Simulation summary

formula, system, method, remark, result
the reaction CCO* → CO* + C* on Ru(10-11), -, RPBE//rev-vdW-DF2, not checked against measurements, "energy change of the surface reaction, each species adsorbed on its own -0.78 eV"
clean molybdenum (110) surface, "reaction SiMe3(OMe) → C4H11OSi* + H* (by C-H scission; SiMe3(OMe) = methoxytrimethylsilane), 1.12 nm² cell", RPBE//r²SCAN+rVV10, not checked against measurements, "ΔE, separated reactants → adsorbed products -0.40 eV"